HSE run on Hf2ZrN (Immm, No. 71) (remark: doubtful: it includes the strain energy of another functional's geometry) finished: formation enthalpy = -0.94 eV per atom
LDA run on MgSe2 (C2/m, No. 12) (remark: doubtful: it includes the strain energy of another functional's geometry) finished: formation enthalpy = -0.74 eV per atom
GGA-PBEsol run on V4AuAlC2 (P-6m2, No. 187) finished: formation enthalpy = -0.52 eV per atom
r2SCAN+SOC run on tantalum diantimonide (TaSb2) (Immm, No. 71) (remark: doubtful: it includes the strain energy of another functional's geometry) finished: formation enthalpy = 0.53 eV per atom
r²SCAN run on GaAl3AsBi3 (P3m1) finished: formation enthalpy = -0.06 eV per atom
LAK run on Hg3SSeTe (Imm2, No. 44) (remark: doubtful: it includes the strain energy of another functional's geometry) finished: formation enthalpy = -0.02 eV per atom
HSE06+D3(BJ) run on RePtMo2S8 (P-6m2, No. 187) finished: formation enthalpy = -0.57 eV per atom
PBEsol+D3(BJ) run on BaCaS2 (R-3m, No. 166) finished: formation enthalpy = -2.30 eV per atom